First-principles data

Within HSE06 ΔSCF on r2SCAN+rVV10 geometries, a C atom (in C8H20N2OTa; bonded to 3 H and C; C-C 1.53 Å; one of 3 alike) of the adsorbed product of the step O-Ta(NtBu)(NEt2)2* + H2O → O-Ta(NtBu)(NEt2)(OH)* + HNEt2 (earlier: Ta(NtBu)(NEt2)3 binds at O-H and loses NEt2 as HNEt2) on hydroxylated (-111) surface of monoclinic HfO2 with 2.3 terminal and 2.3 bridging OH groups per nm² (adsorbed at a surface density of 0.76 × 10¹⁴ per cm²) (remark: its lab check passed, but had no case like this; the product may have lower forms) is found to have a C 1s binding energy (referenced to the vacuum level of the adsorbate-free surface, calibrated to one measured line) of 289.54 eV.
A C atom (in CH3; bonded to 3 H, and to 3 Co of the surface) of reacted AlHMe2 (split into CH3Al (on Co), H (on Co) and CH3 (on Co)) on clean (0001) surface of cobalt (adsorbed at a surface density of 1.19 × 10¹⁴ per cm²) was studied in r2SCAN ΔSCF on r2SCAN+rVV10 geometries (remark: its lab check passed, but had no case like this; other products may be lower), where its C 1s core-level binding energy relative to EF (calibrated against one experimental peak) equals 283.79 eV.
Within RPBE ΔSCF on r2SCAN+rVV10 geometries, a C atom (bonded to 3 H and O; one of 3 alike) of intact adsorbed Si(nPr)(OMe)3 on Ru(0001) with one hcp-bound O atom per four top-layer Ru atoms (2×2 periodicity) (adsorbed at a surface density of 0.57 × 10¹⁴ per cm²) (remark: its lab check passed, but had no case like this) is found to have a C 1s core-level binding energy relative to EF (calibrated against one experimental peak) of 286.22 eV.
A C atom (in C6H17HfN3; bonded to 3 H and N; 3.3 Å above the adsorbate-free surface's top heavy atom; one of 2 alike) of reacted Hf(NMe2)4 (split into C6H17HfN3 (on N and Si), H (on N) and C2H6N (on Si)) on bare (10-10)-oriented β-Si3N4 surface (adsorbed at a surface density of 0.76 × 10¹⁴ per cm²) was studied in PBEsol ΔSCF on r2SCAN+rVV10 geometries (remark: its lab check passed, but had no case like this; other products may be lower), where its C 1s binding energy (referenced to the vacuum level of the adsorbate-free surface, calibrated to one measured line) equals 291.51 eV.
A C atom (bonded to O and 2 C) of intact adsorbed acetylacetone (enol) on clean GaN(10-10) surface (adsorbed at a surface density of 1.01 × 10¹⁴ per cm²) was studied in PBEsol ΔSCF on r2SCAN+rVV10 geometries (remark: its lab check passed, but had no case like this; at best metastable, as a reacted form is lower; less sure, as electrons probably drifted into a level that the hole pulls down), where its C 1s binding energy (referenced to the vacuum level of the adsorbate-free surface, calibrated to one measured line) equals 291.78 eV.
Within PBEsol ΔSCF on r2SCAN+rVV10 geometries, a C atom (in CH3Al; bonded to 3 H and Al, and to Ti of the surface) of the adsorbed product of the step AlMe2* → AlMe* + Me* (earlier: AlMe3 monomer dissociates at its bond to Me) on bare TiN(100) (coverage 0.86 per nm²) (remark: its lab check passed, but had no case like this; the program warned about the relaxation's electronic state; the product may have lower forms) is found to have a C 1s core-level binding energy relative to EF (calibrated against one experimental peak) of 283.99 eV.
A C atom (bonded to H and 2 C, and to Ir of the surface; C-C 1.44 to 1.48 Å, C-surface Ir 2.16 Å) of intact adsorbed Ir(acac)3 on clean (111) surface of iridium (adsorbed at a surface density of 0.63 × 10¹⁴ per cm²) was studied in PBEsol ΔSCF on r2SCAN+rVV10 geometries (remark: its lab check passed, but had no case like this), where its C 1s core-level binding energy relative to EF (calibrated against one experimental peak) equals 284.32 eV.
Within HSE06 ΔSCF on r2SCAN+rVV10 geometries, a C atom (in a molecule with no bond to the surface; bonded to 2 H, N and C; one of 2 alike) of intact adsorbed trimethyl(pyrrolidino)silane on hydroxyl-covered (0001) face of alpha-Al2O3 bearing 15.3 bridged OH groups per square nanometre (adsorbed at a surface density of 0.73 × 10¹⁴ per cm²) (remark: its lab check passed, but had no case like this) is found to have a C 1s binding energy (referenced to the vacuum level of the adsorbate-free surface, calibrated to one measured line) of 290.17 eV.
Within r2SCAN ΔSCF on r2SCAN+rVV10 geometries, a C atom (in C2H6Al; bonded to 3 H and Al; one of 2 alike) of the adsorbed product of the step O-H* + AlMe3 → O-AlMe2* + CH4 on (100) surface of Si0.5Ge0.5 with each dimer capped by OH at silicon and H at germanium, the groups alternating sides along the row (adsorbed at a surface density of 0.82 × 10¹⁴ per cm²) (remark: its lab check passed, but had no case like this; one random arrangement of the alloy; the product may have lower forms) is found to have a C 1s binding energy (referenced to the vacuum level of the adsorbate-free surface, calibrated to one measured line) of 288.60 eV.
A C atom (bonded to 3 H and N; one of 2 alike) of intact adsorbed SiMe3(NMe2) on clean (100) surface of copper (adsorbed at a surface density of 0.99 × 10¹⁴ per cm²) was studied in r2SCAN ΔSCF on r2SCAN+rVV10 geometries (remark: its lab check passed, but had no case like this), where its C 1s core-level binding energy relative to EF (calibrated against one experimental peak) equals 285.75 eV.
A C atom (bonded to 3 H and C) of intact adsorbed acetic acid on fluorinated hexagonal (wurtzite) ZnO(10-10) with a surface F density of 11.9 nm⁻² (adsorbed at a surface density of 0.75 × 10¹⁴ per cm²) was studied in HSE06 ΔSCF on r2SCAN+rVV10 geometries (remark: its lab check passed, but had no case like this; the surface is metastable, as it has a lower form), where its C 1s binding energy (referenced to the vacuum level of the adsorbate-free surface, calibrated to one measured line) equals 291.63 eV.
Within PBEsol ΔSCF on r2SCAN+rVV10 geometries, a C atom (bonded to N and 2 C; C-N 1.35 Å, C-C 1.40 to 1.41 Å) of intact adsorbed benzotriazole on OH-terminated m-ZrO2(-111) (4.5 bridging OH nm⁻²) (adsorbed at a surface density of 0.75 × 10¹⁴ per cm²) (remark: its lab check passed, but had no case like this; at best metastable, as a reacted form is lower; a bond of the surface opens) is found to have a C 1s binding energy (referenced to the vacuum level of the adsorbate-free surface, calibrated to one measured line) of 290.98 eV.
A C atom (in C8H24N4Ta; bonded to 3 H and N; one of 8 alike) of reacted Ta(NMe2)5 (split into C8H24FN4Ta (with F from the slab, with no bond to the surface) and C2H6N (on Si)) on Si(100)-(2×1) with two F atoms per dimer, one at each end (adsorbed at a surface density of 0.85 × 10¹⁴ per cm²) was studied in r2SCAN ΔSCF on r2SCAN+rVV10 geometries (remark: its lab check passed, but had no case like this; other products may be lower), where its C 1s binding energy (referenced to the vacuum level of the adsorbate-free surface, calibrated to one measured line) equals 291.05 eV.
Within PBEsol ΔSCF on r2SCAN+rVV10 geometries, a C atom (bonded to H and 2 C) of intact adsorbed CpH on bare Pnma-NiSi(010) (shortest cell edge along b) (adsorbed at a surface density of 0.89 × 10¹⁴ per cm²) (remark: its lab check passed, but had no case like this; the thin slab distorts; the surface is metastable, as it has a lower form) is found to have a C 1s core-level binding energy relative to EF (calibrated against one experimental peak) of 284.11 eV.
A C atom (in CHO2; bonded to H and 2 O) of reacted HCOOH (split into CHO2 (on In) and H (on O)) on hydroxylated (111) surface of bixbyite-type In2O3 with a bridging OH coverage of 3.4 nm⁻² (adsorbed at a surface density of 0.56 × 10¹⁴ per cm²) was studied in HSE06 ΔSCF on r2SCAN+rVV10 geometries (remark: other products may be lower; less sure, as electrons probably drifted into a level that the hole pulls down), where its C 1s binding energy (referenced to the vacuum level of the adsorbate-free surface, calibrated to one measured line) equals 293.39 eV.
Within r2SCAN ΔSCF on r2SCAN+rVV10 geometries, a C atom (bonded to H and 2 C; one of 3 alike) of intact adsorbed pyridine on bare (010)-oriented β-Ga2O3 surface (adsorbed at a surface density of 0.73 × 10¹⁴ per cm²) (remark: its lab check passed, but had no case like this; the surface is metastable, as it has a lower form) is found to have a C 1s binding energy (referenced to the vacuum level of the adsorbate-free surface, calibrated to one measured line) of 291.53 eV.